DFT results

orthorhombic MnFe5GeGa (space group Amm2), ε_[010] = +0.5%, uniaxial / MACE-MPA-0 (machine-learned potential) / strain energy 0.160 meV per atom / axial stress under uniaxial loading (tensile positive) 0.846 GPa
monoclinic Al4CuRu (space group C2/m) / WC / density of states within about 0.2 eV of the Fermi energy 0.224 states/eV per atom
hexagonal SnTa4C2Te (space group P-6m2) / DFT (PBEsol) / calculated electronic band gap 0.00 eV
trigonal AlNaSe2 (space group P-3m1) / r2SCAN meta-GGA / formation enthalpy -1.17 eV per atom
monoclinic Bi2PtZnO8 (space group P2/m) / DFT (PBEsol) / calculated electronic band gap 0.00 eV
rhombohedral PtCo2Fe5 (space group R3m), (0001) biaxial strain, ε = +3% / EAM (force field) / strain energy 26.17 meV per atom / average in-plane stress (σxx + σyy)/2 (tensile > 0) 11.50 GPa
Fe-langasite Sr3Fe3Si2NbO14, ↑↑↓ spin order / PBEsol+SOC / maximum absolute local orbital moment 0.017 μ_B / total energy with respect to the ferromagnetically initialised state -67.14 meV per Fe atom
TiVO4 (space group Pmc21) / DFT (PBEsol) / volume per atom 10.9 Å³/atom